HSE06 (partly with r2SCAN force constants) + T-matrix and Boltzmann transport predicts that Sr_Si in 4H-silicon carbide in P6_3mc, hexagonal (4H, Si(k) site, q = -2, defect concentration 1×10²⁰ cm⁻³, free-carrier scattering neglected) (remark: the same calculation in r2SCAN missed its lab check on dopants that give free carriers; the defect's scattering is probably a little low; from a small supercell, whose images affect the defect strongly) has a mean phonon-defect scattering rate (2 THz) of 3.0 ns⁻¹, a mean phonon-defect scattering rate (3 THz) of 470 ns⁻¹, a mean phonon-defect scattering rate (4 THz) of 130 ns⁻¹, a mean phonon-defect scattering rate (6 THz) of 67 ns⁻¹, a mean phonon-defect scattering rate (8 THz) of 130 ns⁻¹ and a mean phonon-defect scattering rate (12 THz) of 110 ns⁻¹.
PBEsol (partly with r2SCAN force constants) + T-matrix and Boltzmann transport predicts that Zr_B in cubic boron arsenide in F-43m, cubic (defect charge +1, Zr in a relaxed off-site position, scattering by free carriers excluded, 1e20 defects per cm³) (remark: the same calculation in r2SCAN missed its lab check on dopants that give free carriers; from a small supercell, whose images affect the defect strongly) has a mean phonon-defect scattering rate (1.5 THz) of 1.4 ns⁻¹, a mean phonon-defect scattering rate (2 THz) of 5.7 ns⁻¹, a mean phonon-defect scattering rate (3 THz) of 180 ns⁻¹, a mean phonon-defect scattering rate (4 THz) of 150 ns⁻¹, a mean phonon-defect scattering rate (6 THz) of 88 ns⁻¹ and a mean phonon-defect scattering rate (8 THz) of 94 ns⁻¹.